{"compound": "Li8ThO6", "space_group": "R-3", "method": "hybrid DFT (HSE06)", "theoretical energy band gap [eV]": 6.05}
{"compound": "Eu2O2S", "space_group": "P-3m1", "method": "hybrid DFT (HSE06)", "theoretical energy band gap [eV]": 1.73}
{"compound": "C10H9N3", "space_group": "P-1", "method": "hybrid DFT (HSE06)", "theoretical energy band gap [eV]": 3.45}
{"compound": "Ca2CoIrN2", "space_group": "Pmmm", "method": "hybrid DFT (HSE06)", "theoretical energy band gap [eV]": 0.00}
{"compound": "Br4CaFr2", "space_group": "I4/mmm", "method": "r²SCAN+rVV10", "theoretical energy band gap [eV]": 4.71}
{"compound": "ZnPdScO4", "space_group": "C2/c", "method": "hybrid DFT (HSE06)", "theoretical energy band gap [eV]": 1.63}
{"compound": "beta-Zn2P2O7", "space_group": "C2/m", "method": "hybrid DFT (HSE06)", "theoretical energy band gap [eV]": 5.94}
{"compound": "Ce3GeNa3S8", "space_group": "R-3m", "method": "hybrid DFT (HSE06)", "theoretical energy band gap [eV]": 0.00}
{"compound": "As4BeSi2Zn", "space_group": "I-4", "method": "GW (G0W0 from r²SCAN)", "theoretical energy band gap [eV]": 1.98}
{"compound": "La2O2(CN2) (lanthanum dioxymonocyanamide)", "space_group": "P-3m1", "method": "hybrid DFT (HSE06)", "theoretical energy band gap [eV]": 5.07}
{"compound": "BaSrMnS3", "space_group": "Pnma", "method": "r²SCAN+rVV10", "theoretical energy band gap [eV]": 1.91}
{"compound": "Br6K3NaRb2", "space_group": "C2/m", "method": "hybrid DFT (HSE06)", "theoretical energy band gap [eV]": 5.48}